Computed values

[DFT (r2SCAN)] Pd4Pt5Zn2 [C2/m]: stiffness coefficient c46 = 15.7 GPa
[DFT (r2SCAN)] La3Nb2N6 [I4/mmm]: stiffness coefficient c11 = 273 GPa, stiffness coefficient c12 = 140 GPa, stiffness coefficient c13 = 98.7 GPa, stiffness coefficient c33 = 268 GPa, stiffness coefficient c44 = 71.1 GPa, stiffness coefficient c66 = 127 GPa